{"compound": "N dangling bond (backed by two Si) near the interface of Si3N4 on Si(001)", "system": "0.0 Å into the Si from interface 2, total charge +1, reaction: among the atoms of N-H + H in a bond of the channel, a step that breaks Si-H and Si-H and forms Si-Si and N-H", "method": "HSE06", "remark": "one path at one site in one model; the reactants have a lower arrangement; this method missed its lab check", "initial-state energy EIS referenced to an isolated neutral DB, H2(g) and a hole at the silicon valence band edge [eV]": -2.12}
{"compound": "near-interface Si dangling bond with three Si back-bonds at HfO2/Si(001)", "system": "0.7 Å into the Si from interface 2, the lower (001) face of Si against HfO2, total charge +1, reaction: Si-H + H on an anion → bare Si + H2", "method": "HISS", "remark": "one path at one site in one model; may include a change elsewhere in the stack; the same calculation in HSE06 missed its lab check", "initial-state energy EIS referenced to an isolated neutral DB, H2(g) and a hole at the silicon valence band edge [eV]": -2.07, "transition-state energy relative to the isolated neutral dangling bond, gas-phase H2 and a hole at the Si valence-band maximum [eV]": 0.02, "energy of the reaction end point, taking the isolated charge-neutral dangling bond plus H2(g) plus a hole at the silicon VBM as zero [eV]": -0.12}
{"compound": "Si4O5N2 on (001)-oriented Si", "system": "Si dangling bond (backed by three Si, a model of the Pb1 centre) near the interface, 1.0 Å into the Si from interface 2, total charge +1, reaction: Si-H + H on an anion → bare Si + H2", "method": "r2SCAN", "remark": "one path at one site in one model; the H2 is bound to the site; the same calculation in HSE06 missed its lab check", "initial-state energy EIS referenced to an isolated neutral DB, H2(g) and a hole at the silicon valence band edge [eV]": -0.07, "transition-state energy relative to the isolated neutral dangling bond, gas-phase H2 and a hole at the Si valence-band maximum [eV]": 0.42, "energy of the reaction end point, taking the isolated charge-neutral dangling bond plus H2(g) plus a hole at the silicon VBM as zero [eV]": 0.29}
{"compound": "undercoordinated Si atom with a dangling bond and bonds to one O and two Si near the dielectric-semiconductor interface in model 2 of the HfO2/SiO2/Si(001) stack", "system": "0.5 Å into the Si from interface 1, the upper (001) face of Si against SiO2, total charge +1, reaction: Si-H + H on an anion → bare Si + H2", "method": "r2SCAN", "remark": "one path at one site in one model; the reactants have a lower arrangement; the same calculation in HSE06 missed its lab check", "initial-state energy EIS referenced to an isolated neutral DB, H2(g) and a hole at the silicon valence band edge [eV]": -0.08}
{"compound": "silicon dangling bond with two O back-bonds and one Si back-bond near the SiO2/Si(001) interface (model no. 2)", "system": "0.9 Å into the amorphous SiO2 from interface 1, total charge +1, reaction: Si-H + H in a bond of the channel → bare Si + H2", "method": "HISS", "remark": "one path at one site in one model; the bonds that change differ from those named; the same calculation in HSE06 missed its lab check", "initial-state energy EIS referenced to an isolated neutral DB, H2(g) and a hole at the silicon valence band edge [eV]": -0.99, "transition-state energy relative to the isolated neutral dangling bond, gas-phase H2 and a hole at the Si valence-band maximum [eV]": 0.61}